[PBEsol+DMFT] CoO8Re2 [P-3m1], two-dimensional structure, thickness of 2 layers: largest lasting moment of a d shell in the paramagnet = 2.782 μB, largest instantaneous moment of a d shell = 2.836 μB
[PBEsol+DMFT] CoIr2Sc3 [P-3m1]: largest lasting moment of a d shell in the paramagnet = 0.388 μB, largest instantaneous moment of a d shell = 1.451 μB, mass enhancement of the quasiparticles = 1.535
[PBEsol+DMFT] Li6CuB4O10 [P1], neutral Li vacancy (site 6 of 6), 42-atom cell: largest lasting moment of a d shell in the paramagnet = 0.825 μB, largest instantaneous moment of a d shell = 0.922 μB
[PBEsol+DMFT] Cu2GaTe4Zn [I-42m], substitutional Co on the Cu site (CoCu), 1 of 8 replaced: largest lasting moment of a d shell in the paramagnet = 1.899 μB, largest instantaneous moment of a d shell = 1.999 μB